Computed values

With r²SCAN+rVV10, we obtain for CuAg3In2 (P1) a heat of formation of 0.01 eV per atom.
Calculations on Al₅RuTi₂ (Cmmm, orthorhombic) with mBEEF (remark: doubtful: it includes the strain energy of another functional's geometry) yield a heat of formation of -0.51 eV per atom.
With r²SCAN+rVV10, we obtain for NiAu3Al8 (Pm-3m) a heat of formation of -0.47 eV per atom.
Calculations on La₂OY₂ (P4/mmm, tetragonal) with PBEsol yield a heat of formation of -1.19 eV per atom.
With LDA, we obtain for InPtRhSc (I4̄m2, tetragonal) a heat of formation of -0.92 eV per atom.
With SevenNet-0 (machine-learned potential), we obtain for Zr2NiGe (P21/m) (remark: doubtful: it relaxed to a cell whose proportions differ from the given one's by over 8%) a heat of formation of -0.70 eV per atom.
With RPA@r²SCAN, we obtain for CN₂Na₂ (C2/m, monoclinic) a heat of formation of -0.53 eV per atom.
With SCAN, we obtain for CNTa₂V₂ (Pm, monoclinic) (remark: doubtful: it includes the strain energy of another functional's geometry) a heat of formation of -0.76 eV per atom.